Computed values

crystal & space group & system & method & result & experiment \\
\hline
Ru2Pt3 & I4/mmm & (105) surface & r²SCAN & workfunction 5.39 eV & - \\
alpha-cristobalite GeO$_2$ & No. 92 & - & r²SCAN & bulk modulus B 20 GPa & GeO2 (rutile, P42/mnm): bulk modulus = 258.85 GPa (293 K, adiabatic, Hill average of single-crystal constants, ultrasonic pulse) \\
Mn$_2$P$_5$O$_{16}$ & No. 13 & - & a learned potential, on slabs that it relaxed and DFT didn't & mean surface energy γ of the equilibrium morphology (slabs relaxed by ML force field, not by DFT) 0.72 J m-2; relative area of the predominant {hkl} family on the equilibrium crystal shape (ECS), from MLIP-optimized slabs without DFT reoptimization 37 %; flatness of the Wulff construction from slabs optimized with a machine-learned interatomic potential and not with DFT 1.09; elongation of the Wulff polyhedron based on surface slabs relaxed by a machine-learned force field instead of DFT 1.14; sphericity of the equilibrium crystal shape from slabs relaxed with a machine-learning potential rather than DFT 0.89 & - \\
Ca$_2$Au$_3$Pb$_2$ & No. 166 & - & r2SCAN+rVV10 & bulk modulus B 63 GPa & - \\
La$_{23}$HgAl$_{72}$ & No. 187 & - & PBEsol & calculated band gap E$_g$ 0.00 eV & - \\
CaCO$_3$ & No. 2 & - & DD-RSH-CAM & calculated band gap E$_g$ 9.79 eV & - \\
Rh$_2$Ge (210) surface & No. 62 & - & r²SCAN & workfunction 4.79 eV & - \\
Ba8Zn7Rh(CO3)8F16 & Pm & - & r²SCAN & enthalpy of formation -2.51 eV atom⁻¹ & - \\
Fe13Ag3 & P4/mmm & - & r²SCAN & V/N 12.9 Å³/atom & - \\
Sc$_4$AgZn$_3$ & No. 166 & - & r²SCAN & bulk modulus B 84 GPa & - \\
Ti$_3$WMo$_2$B$_4$ (013) surface & No. 38 & - & r²SCAN & surface energy γ 3.36 J m-2 & - \\
Ba$_3$LaIr$_2$O$_9$ & No. 194 & point defect V$_{\mathrm{O}}$[0] & PBEsol & change in net spin moment caused by a single vacancy 0.00 μ_B & - \\
NaMg$_4$P$_3$ & No. 166 & point defect Cu$_{\mathrm{i}}$ & r²SCAN & Cu-induced change in net cell magnetic moment (one atom added) 0.00 μ_B & - \\
Mg$_{16}$Ga$_8$SbP$_7$N$_{32}$ & No. 8 & - & r2SCANh & enthalpy of formation -0.93 eV atom⁻¹ & - \\
Ti3O2 & R-3c & (10-14) surface & r²SCAN & surface energy γ 2.12 J m-2 & - \\
Er$_3$Si$_5$ (21-30) surface & No. 189 & - & r²SCAN & surface energy γ 1.14 J m-2 & - \\
glaserite-type K$_3$YV$_2$O$_8$ & - & - & r²SCAN & enthalpy of formation -2.80 eV atom⁻¹ & - \\
chalcopyrite AgAlTe$_2$ & - & - & r2SCAN+rVV10 & lowest E$_f$ (antisite pair) 1.33 eV & - \\
BaHfSi3O9 & P-6c2 & - & r²SCAN & magnetic moment per atom 0.00 Bohr magnetons per atom & - \\
ZrCoSn (10-11) surface & No. 189 & - & r²SCAN & surface energy γ 1.67 J m-2 & - \\
Y6Co2Hg & Immm & - & r²SCAN & enthalpy of formation -0.19 eV atom⁻¹ & - \\
Sr$_3$(BO$_3$)$_2$ & No. 167 & - & r²SCAN & mass per unit volume 4.26 g/cc; E$_{compound}$ − E$_{competing}$ phases -80 meV atom⁻¹; cohesive energy (E$_{coh}$) 6.26 eV atom⁻¹ & - \\
scheelite-type SrMoO$_4$ & No. 88 & - & a search for hops corrected in HSE06 (with a learned potential, which alone relaxed some or all structures) & E$_m$ (Cu_i, lowest-barrier path, HSE06) 0.958 eV & - \\
CdAsP & I212121 & - & HSE06+D3 & enthalpy of formation -0.08 eV atom⁻¹ & - \\